Computed values

crystal	symmetry	functional	remark	result
Ag2InSn	P4/mmm	r2SCAN	-	width of hyperbolic range 0.00 eV; mean interband ε2 from 800 to 2500 nm 27
La1 Pd1 Pt4	F-43m	r2SCAN	-	reflectance (450 nm) 61 %; reflectance (550 nm) 64 %; reflectance (633 nm) 58 %; reflectance (650 nm) 57 %
Sc8RuCu2	C2/m	r2SCAN	-	permittivity at 633 nm (ε1) 2.2; permittivity at 633 nm (ε2) 19
Ba2 Li1 Pb6	Fm-3m	r2SCAN	-	interband ε2 (0.5 eV) 29; interband ε2 (0.75 eV) 58; interband ε2 (1 eV) 50; interband ε2 (1.25 eV) 39; interband ε2 (1.5 eV) 35; interband ε2 (2 eV) 29
Ni1 Pt6 Ru1	C2/m	HSE06	-	calculated band gap 0.0 eV
Ag3 K1 Se4 V1	P-43m	r2SCAN+rVV10	-	calculated band gap 0.0 eV
La8Ru3Rh2	C2/m	r2SCAN	-	electrons per atom (filled shells, Rh 4d) 8.4; band centre from the Fermi level (filled shells, Rh 4d) -2.57 eV
F1 O7 W3	Cmmm	r2SCAN+U	-	states at the Fermi level per eV per atom of its element (W 5d) 0.26; states at the Fermi level per eV per atom of its element (O 2p) 0.051; states at the Fermi level per eV per atom of its element (F 2p) 0.007
Al4 Cu1 Ga1	C2/m	r2SCAN	-	interband ε2 (3 eV) 12; interband ε2 (5 eV) 3.3
Cl6 Ga1 Sn1 Ti1	C2	r2SCAN+U+rVV10	-	electron mass (at 18° from a) 6.7 m_e; electron mass (at 18° from the normal to the ab plane) 15 m_e; electron mass (along b) 23 m_e
Ba3 Bi4 Sc2	C2/m	r2SCAN+rVV10	-	formation energy -1.0 eV/atom
Au3 Sb3 Sn1	P-1	r2SCAN+rVV10	-	states at Fermi level with spin-orbit coupling 0.38 per eV per atom
As2 Nb1 Si2 V1	P4mm	r2SCAN	-	band centre from the Fermi level (filled shells, As 4s) -11.44 eV; electrons per atom (filled shells, As 4p) 3.4; band centre from the Fermi level (filled shells, As 4p) -3.82 eV
B4 Mo3 Nb3	Amm2	r2SCAN	metallic, and in good metals electrons carry most of the heat	bulk over shear modulus 1.45; longitudinal sound speed 8.02 km/s; transverse sound speed 4.80 km/s; mean sound speed 5.32 km/s; Debye temperature 691 K; minimum lattice thermal conductivity 1.9 W/(m K)
C18H20CuN6O8	P-1	r2SCAN+rVV10	-	bulk modulus 27 GPa
MgGa2Bi	P4/mmm	r2SCAN	-	resistivity times mean free path along worst axis 10.7 ×10⁻¹⁶ Ω m²